orthorhombic ordered Ba<sub>0.5</sub>Sr<sub>0.5</sub>PdGaSn<sub>2</sub> in Amm2 by r²SCAN (remark: without LO-TO splitting) => highest optical phonon frequency at Γ 198 cm-1